{"compound": "Zn5S3Se2", "space_group": "Cm", "system": "neutral Se vacancy (site 2 of 2), 30-atom cell, from the pure elements", "method": "SevenNet-l3i5 (machine-learned potential)", "defect formation enthalpy ΔHf [eV]": 3.4}
{"compound": "2H-MoS2", "system": "V_S^{0} defect, sulfur-rich, 24 atoms/cell", "method": "SevenNet-0+D3(BJ) (machine-learned potential)", "defect formation enthalpy ΔHf [eV]": 3.1}
{"compound": "W3MoS2Se6", "space_group": "Pm", "system": "neutral Mo-on-W antisite (site 2 of 3), 24-atom cell, from the pure elements", "method": "PET-OMat-S+D3(BJ) (machine-learned potential)", "defect formation enthalpy ΔHf [eV]": -0.3}
{"compound": "GeSi2", "space_group": "P-3m1", "system": "neutral Si interstitial, under -1.2% of biaxial strain in the (0001) plane ({111} on the underlying cubic axes), 54-atom cell, Ge-rich", "method": "PET-OMAD-S (machine-learned potential)", "defect formation enthalpy ΔHf [eV]": 3.3}
{"compound": "2H AlCu3 martensite", "system": "Cu_Al^{0} defect, aluminum-rich, 32 atoms/cell", "method": "SevenNet-0 (machine-learned potential)", "defect formation enthalpy ΔHf [eV]": 1.2}
{"compound": "SnSiGe2", "space_group": "P1", "system": "neutral Ge-on-Si antisite (site 3 of 3), 24-atom cell, from the pure elements", "method": "RPBE", "remark": "doubtful: it includes the strain energy of another functional's geometry", "defect formation enthalpy ΔHf [eV]": 0.0}
{"compound": "CGa2O", "space_group": "P3m1", "system": "V_C^{0} defect, pure-element reservoirs, 36-atom supercell", "method": "PET-OMat-S (machine-learned potential)", "defect formation enthalpy ΔHf [eV]": -0.6}
{"compound": "BP", "space_group": "I-4m2", "system": "P_B^{0} defect, 32-atom supercell at +1.6% equibiaxial strain parallel to (001), P-rich growth conditions", "method": "PBE", "defect formation enthalpy ΔHf [eV]": 2.6}
{"compound": "spinel FeCr2S4", "space_group": "Fd-3m", "system": "neutral Fe vacancy, 28-atom cell, from the pure elements", "method": "PBE", "defect formation enthalpy ΔHf [eV]": 0.7}
{"compound": "NbP", "space_group": "I41md", "system": "V_P^{0} defect, phosphorus-rich, 36 atoms/cell", "method": "PET-OMAD-S (machine-learned potential)", "defect formation enthalpy ΔHf [eV]": 4.2}
{"compound": "ordered Hf0.5Zr0.5SeTe", "space_group": "P2/m", "system": "V_Zr^{0} defect, pure-element reservoirs, 24-atom supercell", "method": "PET-OMat-S (machine-learned potential)", "remark": "doubtful: it includes the strain energy of another functional's geometry", "defect formation enthalpy ΔHf [eV]": 4.9}
{"compound": "CN3Nb4", "space_group": "P-3m1", "system": "V_N^{0} defect (site 2 of 2), pure-element reservoirs, 32-atom supercell", "method": "PBEsol", "defect formation enthalpy ΔHf [eV]": 2.9}
{"compound": "Al2CNZr4", "space_group": "P-3m1", "system": "V_N^{0} defect, pure-element reservoirs, 32-atom supercell", "method": "rev-vdW-DF2", "remark": "doubtful: it includes the strain energy of another functional's geometry", "defect formation enthalpy ΔHf [eV]": 4.9}
{"compound": "ordered In0.75Ga0.25Te0.5Se0.5", "space_group": "P3m1", "system": "V_Se^{0} defect (next to 3 In), pure-element reservoirs, 32-atom supercell", "method": "PBE+D3(BJ)", "defect formation enthalpy ΔHf [eV]": 2.4}
{"compound": "GaIn2N3", "space_group": "P3m1", "system": "V_In^{0} defect (site 1 of 4), pure-element reservoirs, 36-atom supercell", "method": "PET-OMat-S (machine-learned potential)", "defect formation enthalpy ΔHf [eV]": 5.7}
{"compound": "MoN6W5", "space_group": "Pmm2", "system": "V_W^{0} defect (site 3 of 3), pure-element reservoirs, 24-atom supercell", "method": "LAK", "remark": "doubtful: it includes the strain energy of another functional's geometry", "defect formation enthalpy ΔHf [eV]": -2.4}